First-principles data

crystal, symmetry, method, mass per unit volume [g/cc], total DOS at the Fermi energy [per eV per atom]
V3S4, "C2/m, monoclinic", r²SCAN+U, 3.90, 0.04